Computed values

Compound & Space group & Functional & Remark & ω$_{max}$(Γ) [1/cm] \\
\hline
Ti$_{2}$HfBi & P4/mmm, no. 123 & PET-OMat-S (machine-learned potential) & without LO-TO splitting & 200 \\
Pb$_{3}$As$_{4}$ & P-43m, no. 215 & rev-vdW-DF2 & without LO-TO splitting & 167 \\
Y$_{2}$SSe$_{2}$ & C2/m, no. 12 & PET-MAD-S 1.6 (machine-learned potential) & without LO-TO splitting & 265 \\
Cd2Mg2SSe3 & P3m1 & HSE12 & without LO-TO splitting & 358 \\